Computed values

Within r²SCAN on HSE06 geometries, substitutional phosphorus on the silicon site adjacent to fluorine at an interstitial site in quartz (silicon dioxide) (#154) (charge +1, spin 1/2, about C1 symmetry, nucleus: O with 2 Si at 1.68 to 1.88 Å, with the most spin) (remark: HSE06, which gave the structure, may spread the hole too far; in a test radical the isotropic part was over 25% off the all-electron value) is found to have a ¹⁷O Fermi contact term of -90.8 MHz and a ¹⁷O dipolar hyperfine coupling T (A∥ = a_iso + 2T) of -106 MHz.
Within r²SCAN on HSE06 geometries, Al on Hf's site next to a vacancy of O in monoclinic HfO2 (P21/c) (charge +2, spin 1/2, on the O site with 3 Hf at a mean 2.08 Å, about C1 symmetry, nucleus: O with 1 Al at 1.86 Å and 1 Hf at 2.13 Å, with the most spin) (remark: in a test radical the isotropic part was over 25% off the all-electron value) is found to have a ¹⁷O Fermi contact term of -96.3 MHz and a ¹⁷O dipolar hyperfine coupling T (A∥ = a_iso + 2T) of -115 MHz.
Within r²SCAN on HSE06 geometries, interstitial O in α-Al2O3 (R-3c) (charge -1, spin 1/2, about C2 symmetry, nucleus: O with 3 Al at 1.84 to 1.99 Å and 1 O at 1.86 Å, part of the defect and with the most spin, mean of 2 alike) (remark: this charge is never the stable one; in a test radical the isotropic part was over 25% off the all-electron value) is found to have a ¹⁷O Fermi contact term of -84.7 MHz and a ¹⁷O dipolar hyperfine coupling T (A∥ = a_iso + 2T) of -82.6 MHz.